DFT results

| Crystal | Space group | System | Functional | Remark | Result |
|---|---|---|---|---|---|
| Ir(111), with a quarter layer of O in fcc hollows (2×2) | - | C atom (bonded to 3 H and N; C-N 1.46 Å) of intact adsorbed SiMe3(NMe2), coverage 0.98 per nm² | RPBE ΔSCF on r2SCAN+rVV10 geometries | its lab check passed, but had no case like this; at best metastable, as a reacted form is lower | C 1s core-electron binding energy (CEBE) from EF on a scale anchored to one measured line 285.37 eV |
| amorphous InGaZnO4 | - | In atom (with a share of the trapped electrons; neighbours O at 2.20, 2.26, 2.30 and 2.33 Å; nearest metal Zn at 2.67 Å; 1.78 Å from the defect) at an O vacancy holding one H (charge -1; as H on metal; the missing O was bonded to 1 In, 1 Ga and 1 Zn; nearest metals In at 1.8 Å, Zn at 1.9 Å, Ga at 2.1 Å, In at 2.7 Å and In at 3.5 Å) | r2SCAN | a learned potential made the glass; it may ionize in a larger cell; metals trap two of the electrons, and in HSE06 such forms are almost never as stable as charge +1 | change in s-orbital occupation in the atomic sphere relative to the same atom in the defect-free structure 0.18 |
| CaF2 | Fm-3m | interstitial H, in its lowest form at each charge | HSE06 | not checked against measurements | relaxation volume at charge -1, Fermi level at the top of the valence band 8.6 Å3; V_rel (q = -1, EF = CBM) -3.6 Å3; strain derivative of the defect formation energy, dE_f/dε, for biaxial tension in the (001) plane, q = -1, EF at the VBM -66 meV/%; strain derivative of the defect formation energy under uniaxial tension along [110], charge state -1, Fermi level at the VBM -17 meV/% |
| cubic Laves phase MgCu2 | - | - | LAK | not checked against measurements | ballistic conductance per unit area across the (001) plane 0.940 ×10¹⁵ S/m²; ballistic conductance per unit area across the (110) plane 0.984 ×10¹⁵ S/m²; ballistic conductance per unit area across the (111) plane 0.925 ×10¹⁵ S/m²; orientation-averaged ballistic conductance per unit area 0.960 ×10¹⁵ S/m² |
| Ga and Lu co-doped wurtzite AlN (4.17% and 4.17% of cation sites, respectively) | - | cell and ions relaxed to zero stress, one Al44Ga2Lu2N48 SQS cell, single ferroelectric domain | r2SCAN+rVV10 | not checked against measurements | piezoelectric tensor element e33 1.54 C/m2; piezoelectric tensor element e31 -0.61 C/m2; piezoelectric tensor element e15 -0.32 C/m2; effective e31 of a clamped film -1.08 C/m2 |
| amorphous In-Ga-Zn oxide (In:Ga:Zn = 5:1:3) | - | Ga atom (bonded to 4 O at 1.83 to 1.87 Å), defect-free, quenched sample 1 | HSE06 on r2SCAN geometries | such values missed their lab check; a learned potential made the glass | gallium-71 quadrupolar coupling C_Q 17.7 MHz |
| elementary step IrCl2* → IrCl* + Cl* at the Al/Ir-terminated (110) surface of IrAl | - | - | RPBE//rev-vdW-DF2 | this method puts whole depositions too far uphill | energy of reaction with all species adsorbed separately -0.18 eV |
| decomposition of adsorbed Ta(CH3O)3(NH3) to adsorbed Ta(CH3O)3(NH2) and adsorbed H on the nitrogen-terminated (10-11) face of ε-TaN | - | - | rev-vdW-DF2 | this method missed its lab check | Ea from the adsorbed reactant 0.44 eV |
| β-Ga2O3 | C2/m, no. 12 | lithium dopant on a gallium site (Li_Ga), charge -2, on the Ga site with 6 O at 1.94 to 2.07 Å, atom: O with 2 Ga at 1.79 to 1.87 Å and 1 Li at 2.03 Å, 2.0 Å from the defect | r2SCAN ΔSCF | such values missed their lab check | ΔEB(O 1s) relative to the same site in the perfect lattice -1.63 eV; O 1s core-level binding energy shift relative to the average over O sites in the perfect crystal -1.85 eV; initial-state component of the oxygen 1s XPS chemical shift, referenced to the same crystallographic site in the defect-free host -1.67 eV; final-state relaxation contribution to the O 1s BE shift from the perfect-lattice value at the same site 0.04 eV |
| thermal (plasma-free) ALD of Ru on Ru(10-15), Ru(Me-amd)2(CO)2 + HCOOH chemistry | - | doses: 10 Pa for 2 s then 100 Pa for 10 s, with 5 s purges, Me-amd: N,N'-dimethylacetamidinate | a mean-field microkinetic model on r2SCAN+rVV10//rev-vdW-DF2 (worse than guessing on published processes) | this model missed its lab check; every site acts as a step edge in the model; the precursor already loosens a ligand as it lands; the model has no sink for the precursor's carbon, so any that stays limits growth; no growth of Ru, with solid C favoured; that may be false, as this functional puts deposition too far uphill | net growth per cycle (GPC) of Ru at 200 °C 0.0072 atoms/nm² |
| Pd/Si-terminated Fe2P-type Pd2Si(0001) with a flat, clean surface | - | cut with its top layer 1.75 Å above the next (Pd/Si) layer, termination variant 1, primitive surface cell | r2SCAN | - | relaxation of the surface layer spacing d12 (positive if it expands) -10.0 % |
| RhTe | P63/mmc | r2SCAN structure | HSE06 + Boltzmann transport with a constant mean free path | the same calculation in r2SCAN missed its lab check; the mean Hall coefficient's sign depends on the scattering that is assumed | low-field ordinary Hall constant at 295 K for a field applied along the a direction (positive if hole-like) 0.865 ×10⁻¹⁰ m³/C; initial slope dρ_H/dB of the ordinary Hall resistivity at 295 K for B ∥ c (negative if electron-like) -1.66 ×10⁻¹⁰ m³/C; orientation-averaged normal Hall coefficient at 295 K (low field, negative for n-type conduction) 0.024 ×10⁻¹⁰ m³/C |
| alpha-quartz SiO2 | P3221 | interstitial C, charge +2, atom: Si with 3 O at 1.56 to 1.78 Å, 1 C at 1.88 Å and 1 Si at 2.46 Å, part of the defect | r2SCAN ΔSCF | such values missed their lab check; metastable, as the same atoms form a lower defect; the frozen core may make Si's shifts 10 to 20% too large | Si 2p BE shift vs. pristine crystal 2.73 eV; Si 2p initial-state CLS vs. defect-free bulk 3.11 eV; screening contribution to the Si 2p binding-energy shift with respect to the pristine crystal -0.38 eV |
| Si | Fd-3m, no. 227 | N on an interstitial site at the 90° Lomer dislocation, Burgers vector 1/2⟨110⟩, line along ⟨110⟩, glide plane (001), core structure: 5/7 ring, one defect per 15.4 Å of line | HSE06 on r2SCAN geometries | the same calculation in r2SCAN missed its lab check; the crystal between the cell's cores is strongly sheared | dislocation binding energy with the Fermi level at the middle of the band gap, positive if attractive, defect charge 0 in the bulk and -1 at the dislocation core 1.79 eV; dislocation binding energy of the defect with charge +1, positive if attractive 1.79 eV; dislocation binding energy of the defect with charge -1, positive if attractive 2.09 eV |
| bare α-Al2O3(0001) | - | ordered monolayer of the sulfonic acid C6H6O3S (R-SO3H → RSO3* + H*, R = phenyl, H* on a surface anion), 2.56 molecules per nm², 1 per cell | rev-vdW-DF2 | - | average number of bonds to the surface 1 per molecule; bond length between the molecule's anchoring O atom and the substrate Al 1.81 Å |
| hydroxylated m-ZrO2(-111) (4.5 bridging OH nm⁻²) | - | reaction O-H* + O-Hf(NEtMe)3* → (O)2Hf(NEtMe)2* + HNEtMe (later ligand exchange; following O-H* + Hf(NEtMe)4 → O-Hf(NEtMe)3* + HNEtMe; the grafted Hf is bonded to two O of the surface), A = 1.33 nm² per surface cell | transition-state theory on ωB97M-V//r2SCAN+rVV10 | r2SCAN+rVV10 missed its lab check on barriers; the products lie above the transition state | log10 of the rate coefficient for crossing the barrier, in s⁻¹, at 100 °C -3.3; log10 of the rate coefficient for crossing the barrier, in s⁻¹, at 200 °C 0.2; log10 of the rate coefficient for crossing the barrier, in s⁻¹, at 300 °C 2.5; log10 of the rate coefficient for crossing the barrier, in s⁻¹, at 400 °C 4.1 |